DFT results

monoclinic In2Cd3Te6 in Cm, #8 / r2SCAN with spin-orbit coupling / Rashba parameter at the VBM (r2SCAN) 0.09 eV Å / r2SCAN VBM valley splitting 0.000 meV